DFT results

| Formula | Case | Functional | Remark | E_ads before reaction (negative = bound) [eV] |
|---|---|---|---|---|
| otherwise Cl-terminated Ge(001)-(2×1) | reaction GeH4(g) → GeH3* + H* (dissociative adsorption) at the two atoms of one dimer (bare Ge and bare Ge), 2.56 nm² surface cell | HSE06-D3(BJ)//r2SCAN+rVV10 with a ωB97M-V cluster correction | not checked against measurements | -0.67 |